DFT results

PBE+D3 run on ordered GaTe0.75Se0.25 (No. 156) finished: effective mass of electrons = 0.11 m₀
LAK run on ZnSnN2 (No. 187) (remark: doubtful) finished: avg. Fermi velocity vF = 2.905 10⁵ m/s
DFT-r2SCAN run on ordered Sn0.5Si0.5O2 (No. 216) finished: calculated bandgap energy = 3.55 eV
DFT-PBE run on Al5GaP6 (P31m), -1.6% biaxial strain in the (0001) plane finished: unit cell dimension a = 6.624 Å, cell parameter along the c axis = 6.435 Å, theoretical density = 2.651 g/cm3, average nearest-neighbor distance = 2.358 Å, distance from phosphorus to the closest atom in its first coordination shell = 2.357 Å, longest P–X distance (X = first-shell neighbor) = 2.390 Å